1. AgSn<sub>2</sub>Se<sub>3</sub> (0 1 0) surface (Immm), 11.4 Å thick: PBEsol work function 4.26 eV
2. Co<sub>2</sub>MoSi<sub>3</sub> (11-20) surface (R3m), 3.8 Å thick: r2SCAN work function 4.74 eV